DFT results

Zn impurity at the Σ5 (310)[001] symmetric tilt grain boundary in face-centered cubic Al, solute concentration at the boundary of 1 atom/1.01 nm²
functional: DFT (r2SCAN)
remark: not checked against measurements
surface segregation energy from a substitutional site in bulk Al, solute at its most stable site on either fracture surface (negative if bound): -0.32 eV